VMgCl4 (space group P2/m, no. 10) | r²SCAN+U+rVV10 | m*_e (∥ layers) 4.8 m0 | electron density-of-states effective mass 15 m0 | conduction band effective density of states N_c at 300 K 1.4e+21 cm⁻³ | gap to the next-higher conduction band in the same spin channel 0.00 eV | effective mass of a hole (m*_h) 16 m0 | effective mass of holes within the layers 12 m0
HgB12H12 (space group C2/c, no. 15) | r2SCAN | m*_e (∥ layers) 1.3 m0 | electron density-of-states effective mass 2.0 m0 | conduction band effective density of states N_c at 300 K 7.3e+19 cm⁻³ | energy distance from the lowest conduction band to the next 0.00 eV | effective mass of a hole (m*_h) 1.7 m0 | effective mass of holes within the layers 1.1 m0